compound & symmetry & case & method & remark & result \\
\hline
NdMnSi & P4/nmm & - & r²SCAN & - & volume 21.0 Å³/atom \\
NpZrCN & P4/nmm & - & r²SCAN & - & largest atomic moment 2.87 μB; magnetisation 0.00 T; size of the spin polarisation at Fermi level 0.0 %; lead of parallel spins over the best other order -5 meV per magnetic atom \\
ScInS3 & C2/m & - & r²SCAN & - & density 3.84 g/cm³; energy above competing phases 61 meV/atom; cohesive energy 4.48 eV/atom \\
Th2AgAl3 & P6/mmm & - & r²SCAN & - & density 7.75 g/cm³; energy above competing phases 16 meV/atom; cohesive energy 4.65 eV/atom; states at Fermi level 0.60 per eV per atom \\
elpasolite Cs2NaYF6 & Fm-3m & - & r²SCAN & - & volume 18.4 Å³/atom \\
Ta3SI4Br3 & P3m1 & - & r2SCAN+D3 & - & volume 28.0 Å³/atom \\
MnFe2Co3 & Cmmm & - & r²SCAN & - & formation energy -0.23 eV/atom \\
Sm3Lu3MoTe2 & Amm2 & - & r²SCAN & 4f moments left out & magnetic moment 0.00 μB/atom \\
V2OCl4 & C2/m & - & the learned potential PET-OMATPES, at its own relaxed structure and not DFT's & - & volume, as a learned potential alone relaxes it 19.39 Å³ per atom; formation energy, as a learned potential alone relaxes it -1.746 eV per atom; energy above rivals, as a learned potential alone relaxes it 112 meV per atom \\
LaSnF7 & Pmmn & - & r²SCAN & - & volume 14.4 Å³/atom \\
Mg3NiS4 & Pm-3m & - & r2SCAN+rVV10 & - & largest atomic moment 1.37 μB; magnetisation 0.00 T; lead of parallel spins over the best other order -294 meV per magnetic atom \\
ordered AgTe2I0.5Br0.5 & C2 & - & r2SCAN+rVV10 & - & formation energy -0.14 eV/atom \\
Cu2NiF6 & P2_1/c & - & r2SCANh & - & volume 11.2 Å³/atom \\
KTlO2 & R-3m & - & r2SCAN+rVV10 & - & bulk modulus 90 GPa \\
K3Au4Te4 & P-6m2 & NSP calculation & r2SCAN+rVV10 & - & volume 33.3 Å³/atom \\
InSbO4 & I4_1md & - & r²SCAN & - & calculated least direct gap 1.15 eV \\